Calculated properties

Crystal, Case, Theory, Remark, Reaction energy of the ligand's uptake [eV]
bare a-Al₂O₃ slab, "reaction Al* + Hacnac(g) → Al(acnac)* + H* (on O) (acnac = 4-iminopent-2-en-2-olate) at a top Al atom (originally bonded to 3 O), 1.11 nm² cell", HSE06-D3(BJ)//r2SCAN+rVV10, not checked against measurements; one patch of a glass that a learned potential made, -2.65